Computed values

elemental silver in #225, one carbon atom captured by a single vacancy | PBEsol on rescaled r2SCAN geometries (remark: not checked against measurements; a site further from the vacancy may bind it more) | log10 of the vacancies per host atom needed to trap half of the C (100 °C) -1.0 | log10 of the vacancies per host atom needed to trap half of the C (400 °C) -1.0 | log10 of the vacancies per host atom needed to trap half of the C (800 °C) -0.9
CH3 adsorbed on Al/Rh-terminated RhAl(110) precovered with 5.9 Cl per nm², 1.01 nm² cell | RPBE//rev-vdW-DF2 (remark: the same calculation in rev-vdW-DF2 missed its lab check on clean surfaces) | adsorption energy (negative if bound) -0.84 eV | change in adsorption energy from the clean surface (positive if weaker) 0.52 eV
TiN(001)/m-HfO2(010)/TiN(001) stack, Ti atom (bonded to 5 N at 1.97 to 2.12 Å and 1 F at 2.37 Å; bonded to the added F; 2.2 Å into the electrode from the electrode's outer plane) at interstitial F (2.3 Å into the electrode from the electrode's outer plane) in a stack | LAK ΔSCF on r2SCAN geometries (remark: atoms' shifts narrowly missed their lab check; one small model of the interface; the stack has a lower, rebuilt form; includes a wider rearrangement of the stack; atoms move off their sites) | core-level Ti 2p binding-energy shift (relative to the same atom without the defect) -0.15 eV
reactant-side complex (gas-phase ligand exchange, NbH2F3 + AlH3 → NbH3F2 + AlH2F), calculated as a singlet | ωB97X-D3(BJ) | entropy at 298 K and 1 bar relative to the separated reactants -143.7 J/(mol K) | Nb-Al distance (additional bond between the two reactants) 2.87 Å | Nb-Al Mayer bond order (additional bond between the two reactants) 0.39 | H-Al distance (additional bond between the two reactants) 1.73 Å | H-Al Mayer bond order (additional bond between the two reactants) 0.41 | total Hirshfeld charge on the first reactant's atoms 0.00 e
gas-phase oxidative addition Rh(EtCp) + HBr → RhH(EtCp)Br | r2SCAN-D4//ωB97X-D3(BJ) (remark: the same calculation in ωB97M-V missed its lab check on transition metals' reaction enthalpies) | reaction enthalpy at 298 K -265.4 kJ/mol
β-phase ZrF4(100), reaction Zr* + 4 F* + DME(g) → Zr vacancy + ZrF4(DME)(g) (DME = 1,2-dimethoxyethane) at a top Zr atom (originally bonded to 6 F), 1.54 nm² surface cell | HSE06-D3(BJ)//r2SCAN+rVV10 (remark: not checked against measurements) | overall reaction energy per atom removed 1.90 eV
rutile germania, As–As defect pair (As_Ge–As_Ge), charge +1, spin 1/2, about C2v symmetry, nucleus: As with 6 O at 1.88 to 2.01 Å, part of the defect and with the most spin | DD-PBE0 on HSE06 geometries (remark: this charge is never the stable one; the isotropic part lacks core polarization) | isotropic ⁷⁵As hyperfine coupling a 7864 MHz | axial ⁷⁵As hyperfine coupling b (A∥ = a + 2b) 4.35 MHz
amorphous In-Ga oxide (In:Ga = 1:5), O atom (bonded to 1 In and 2 Ga; 3.60 Å from the defect) at interstitial H (charge -1; as H on metal; nearest metals Ga at 1.7 Å, In at 1.8 Å, Ga at 2.3 Å, In at 2.8 Å and Ga at 3.6 Å) | HSE06 on r2SCAN geometries (remark: such values missed their lab check; a learned potential made the glass; usually not the lowest form at this charge) | quadrupole coupling C_Q of ¹⁷O 4.82 MHz
aminated monoclinic HfO2(001) (bridging NH2: 3.8 nm⁻², bridging OH: 3.8 nm⁻²), O atom (bonded to C, and to Hf of the surface; accepting an H bond from O) of intact adsorbed hexafluoroacetylacetone (enol), θ = 0.95 nm⁻² | r2SCAN ΔSCF on r2SCAN+rVV10 geometries (remark: its lab check passed, but had no case like this; the surface is metastable, as it has a lower form; at best metastable, as a reacted form is lower; a bond of the surface opens) | core-level O 1s binding energy (from the vacuum level of the adsorbate-free surface, calibrated to one measured line) 535.41 eV | core-level O 1s binding-energy shift (relative to the substrate's own line) 0.70 eV | initial-state part of the O 1s shift (relative to the substrate's own line) -0.18 eV | final-state (screening) part of the O 1s shift (relative to the substrate's own line) 0.88 eV
zirconium orthosilicate in #141, La–N defect pair (La_Zr–N_O), charge +1, spin 1/2, about C1 symmetry, nucleus: O with 1 Si at 1.60 Å and 2 Zr at 2.12 to 2.50 Å, 2.28 Å from the atom with the most spin | HSE (remark: a lower, rearranged state exists) | principal ¹⁷O hyperfine value (smallest in size) -7.82 MHz | principal ¹⁷O hyperfine value (middle in size) -8.33 MHz | principal ¹⁷O hyperfine value (largest in size) -66.5 MHz | core-polarization part of the isotropic ¹⁷O hyperfine coupling 16.0 MHz
zircon-type hafnium orthosilicate, Co substituting for Hf (Co_Hf), charge +1, spin 3, about C1 symmetry, nucleus: Hf with 8 O at 2.07 to 2.28 Å, 3.87 Å from the atom with the most spin | DD-PBE0 on HSE06 geometries (remark: a lower, rearranged state exists; the ground state is unsure) | net spin on the atom (in its Voronoi cell) -0.011 electrons
4H-silicon carbide, vanadium substituting for Si paired with a C monovacancy, 4H polytype, charge +1, spin 1, on the hexagonal site of C and the hexagonal site of Si, about C3v symmetry, nucleus: V with 3 C at 2.01 to 2.02 Å, part of the defect and with the most spin | DD-PBE0 on HSE06 geometries | net spin on the atom (in its Voronoi cell) 1.668 electrons
N_Si defect near the polar-face SiO2/4H-SiC interface, 0.6 Å deep in 4H-SiC from interface 2, SiO2 on the (000-1) C face, 4-fold C-coordinated site | HSE (remark: one site in one model; this method missed its lab check) | isotropic C-13 hyperfine coupling of the atom with the most spin (charge state -2) 119.6 MHz
beta-gallium(III) oxide in #12, F–vacancy defect pair (F_O–V_Ga), CN(Ga site) = 4 O at 1.84 Å on average, CN(O site) = 3 Ga at 1.91 Å on average, total moment 2 μ_B in the 0 charge state and 1 μ_B in the -1 charge state | HISS (remark: such values missed their lab check) | vertical emission energy if radiative (electron capture at charge 0) 2.03 eV | vertical photoionization energy (electron release from charge -1) 5.03 eV
near-interface oxygen vacancy in the Al2O3/As-terminated In0.5Ga0.5As(001) stack, 3.6 Å into the amorphous Al2O3 from interface 2, the lower As-terminated (001) face of In0.5Ga0.5As against Al2O3, at a site bonded to 3 Al | HSE (remark: one site in one model; one charge is only metastable; the glass itself may hold the carrier; includes a wider rearrangement of the stack; not converged with the cell's size; a lower structure may be missing; this method missed its lab check; includes rebonding) | mass-weighted displacement ΔQ between the charge states (+2/0) 16.3 amu^½ Å
cubic yttria, Al–Si defect pair (Al_Y–Si_Y), charge 0, spin 1/2, on the Y site with 6 O at a mean 2.28 Å and the Y site with 6 O at a mean 2.28 Å, about C1 symmetry, nucleus: Si with 4 O at 1.66 to 1.69 Å, part of the defect, 3.81 Å from the atom with the most spin | DD-PBE0 on HSE06 geometries (remark: this charge is never the stable one) | net spin on the atom (in its Voronoi cell) 0.005 electrons
OH-terminated α-cristobalite SiO2(101) with 4.9 single Si-OH groups per nm², band of the O-H stretch of hydrogen-bonded OH bonded to Si (one mode per cell) at the reacting site after the step B-O-H* + Hf(NMe2)4 → B-O-Hf(NMe2)3* + HNMe2 (earlier: BCl3 binds at O-H and loses Cl as HCl, then H2O replaces the grafted group's Cl with OH, releasing HCl (twice)), cell area 1.6 nm² | rev-vdW-DF2 (remark: such values missed their lab check in r2SCAN+rVV10; the product may have lower forms) | harmonic wavenumber 3262 cm-1
amorphous multicomponent oxide with In, Ga and Zn cations in a mole ratio of 10:1:1, Ga atom (bonded to 4 O; to 5 O without the defect; 3.81 Å from the defect) at interstitial H (charge -1; as a hydroxyl; nearest metals In at 2.5 Å, In at 2.6 Å, In at 2.7 Å, In at 2.7 Å and In at 3.0 Å) | HSE06 on r2SCAN geometries (remark: such values missed their lab check; a learned potential made the glass; it may ionize in a larger cell; metals trap two of the electrons, and in HSE06 such forms are almost never as stable as charge +1; includes a lasting rearrangement of the glass) | quadrupole coupling C_Q of ⁷¹Ga 27.1 MHz
B substituting for Si at the coincidence interface of tetragonal MoSi2(110) with bcc Ta(110), one solute atom per 1.06 nm², matched at 3:7 surface cells, rotated by 24.7°, Ta strained by 1.4% and -3.1% | RPBE (remark: the same calculation in r2SCAN missed its lab check; an idealized interface, with no sites tried inside the Ta; the conductor would break within itself first) | Rice-Wang change in the work of separation per solute atom (negative if embrittling) (solute on the Ta fracture surface) -0.46 eV
hydroxyl-terminated monoclinic-phase ZrO2(001) carrying 7.5 bridging OH groups per nm², after 7.5 OH groups per nm² were each replaced by one Cl, removal of one surface atom as ZrCl4(g), 1.07 nm² surface cell | r2SCAN+rVV10 (remark: not checked against measurements; an upper bound) | removal energy (at the easiest site found, with any ligands taken from the surface) 3.29 eV
zinc(II) oxide, B substituting for O (B_O), defect charge +3, off-center B resembling an interstitial next to a vacancy, scattering by free carriers excluded, 1e20 defects per cm³ | PBEsol (partly with r2SCAN force constants) + T-matrix and Boltzmann transport (remark: the same calculation in r2SCAN missed its lab check on dopants that give free carriers; from a small supercell, whose images affect the defect strongly; the longest shear waves are probably too slow; the force constants are rough) | mean phonon-defect scattering rate from the mass change alone (0.5 THz) 7.7e-05 ns⁻¹ | mean phonon-defect scattering rate from the mass change alone (1 THz) 0.0011 ns⁻¹
the reaction HCOOH* → HCO* + OH* on Ru(10-15) precovered with 1.2 chd per nm², 1.69 nm² cell, chd: 1,3-cyclohexadiene | optB88-vdW//rev-vdW-DF2 (remark: the same calculation in rev-vdW-DF2 missed its lab check on clean surfaces' barriers; any barrier to entering the layer is left out) | energy of the transition state relative to the gas-phase reactant -0.75 eV
clean Rh(111) surface, band of the C-O stretch of CO bonded to Ni and Rh (2 modes per cell) at the reacting site after the step Ni(CO)4 → Ni(CO)3* + CO*, cell area 1.0 nm² | GGA-PBEsol (remark: such values missed their lab check in r2SCAN+rVV10; the product may have lower forms) | harmonic wavenumber (intensity-weighted mean) 1879 cm-1
amorphous phase of Ta3N5, reaction Ta-N + H2 → Ta-H + H-N of one molecule with one Ta-N bond, for one 2.01 Å bond chosen as representative, with 6 N around the Ta under attack and 4 Ta around the leaving N, at 87°, 94° and 152° to the bond | r2SCAN+rVV10 (remark: barely checked against measurements; a learned potential made the glass; probably about 0.2 eV too low, to judge by coupled cluster on molecules; the search is unsure in glasses with a metal; the attacked bond doesn't fully break) | transition-state energy (relative to the free gas and the empty glass) 1.92 eV | activation barrier (from the molecule's lowest state beside the bond) 1.61 eV
encounter complex of RhCl3 and (CH3)2NNH2 in the gas-phase protolysis yielding Rh(CH3N(CH3)NH)Cl2 and HCl, calculated as a singlet | r2SCAN-D4//ωB97X-D3(BJ) (remark: not checked against measurements; a ground state's spin is unsure) | enthalpy at 298 K relative to the separated reactants -191.9 kJ/mol
solid Fe(C10H12O)(CO)3 (C10H12O has SMILES CC(=O)C=CC1=CCCC=C1), molecular solid, space group: P21/c, formula units per primitive cell: 4 | PBE0-D4//rev-vdW-DF2 (remark: the same calculation in rev-vdW-DF2 missed its lab check on differences between like compounds) | static sublimation energy (no vibrations) 102.8 kJ/mol | sublimation enthalpy at 298 K 97.2 kJ/mol | D4 dispersion part of the static sublimation energy 103.9 kJ/mol
rutile stannic oxide in #136, Ta–Zn defect pair (Ta_Sn–Zn_Sn), charge 0, spin 1/2, about Cs symmetry, nucleus: Sn with 6 O at 2.00 to 2.17 Å, 2.17 Å from the atom with the most spin | HSE | net spin on the atom (in its Voronoi cell) -0.006 electrons | net s spin on the atom (in its PAW sphere) -0.003 electrons | net p spin on the atom (in its PAW sphere) -0.007 electrons | net d spin on the atom (in its PAW sphere) -0.003 electrons | net f spin on the atom (in its PAW sphere) 0.001 electrons
niobium disilicide in #180, interstitial P diffusion, P kick-out mechanism on the Si sublattice, rate-limiting saddle for three-dimensional diffusion, 4 Si and 4 Nb around P, host Si relaxed off-site | r²SCAN | Bader charge of P -1.90 e | Bader volume of P 16.8 Å³
a free-standing (111) film of 6 cation layers cut from monoclinic (P21/c) HfO2, bare, doped with 1 Al for Hf and 1 interstitial H per 49 Å² cell, dopants in the middle layers | r2SCAN+rVV10 (remark: not checked against measurements) | solution energy (taking up corundum and H2O and giving off monoclinic HfO2) 1.034 eV per Al | magnitude of the change on doping in the vacuum-level step 0.20 eV
3R-molybdenum disulphide in #160, Pt substituting for Mo (Pt_Mo) | r2SCAN+rVV10 with HSE06 band edges (remark: a charge may not be stable) | lowest stable charge -2 e
a single Pd adatom at a B step (with a triangular microfacet) of Pd(111) | transition-state theory on r2SCAN+rVV10 with PBEsol's prefactor (remark: this method missed its lab check on barriers; the slab's magnetism may be an artefact) | rate per path of descending the step by a hop (25 °C) 16 s⁻¹ | rate per path of descending the step by a hop (100 °C) 2800 s⁻¹ | rate per path of descending the step by a hop (250 °C) 970000 s⁻¹ | rate per path of descending the step by a hop (400 °C) 2.5e+07 s⁻¹
arsenic selenide in #12, vanadium substituting for As, 4i lattice site bonded to 6 Se, mean bond length 2.68 Å, best-case growth environment, elemental-referenced chemical potentials of -2.25 eV (V) and 0 eV (As) | r2SCAN+rVV10 with HSE06 band edges (remark: not checked against measurements) | formation energy with Fermi level at valence band top (charge +2) -0.17 eV | formation energy with Fermi level at valence band top (charge +1) -0.18 eV | formation energy with Fermi level at valence band top (charge 0) 0.03 eV | formation energy with Fermi level at valence band top (charge -1) 0.83 eV | formation energy with Fermi level at valence band top (charge -2) 1.84 eV | formation energy with Fermi level at valence band top (charge -3) 2.86 eV